Calculated properties

## barium hydride (space group #225)
PBEsol results
remark: without LO-TO splitting
highest optical phonon frequency at Γ: 759 1/cm

## alpha-MgH2 (space group P42/mnm)
HSEsol results
computed electronic band gap: 4.6 eV

## SnPbTe2 (space group P4/mmm)
r²SCAN results
remark: doubtful: it includes the strain energy of another functional's geometry
energy relative to the composition-weighted average of PbTe and SnTe in their Fm-3m forms: 7.587 meV/atom

## Na2PbO2 (space group I4/mmm)
PBEsol results
electronic density of states near the Fermi level (within about 0.2 eV): 0.343 states/eV per atom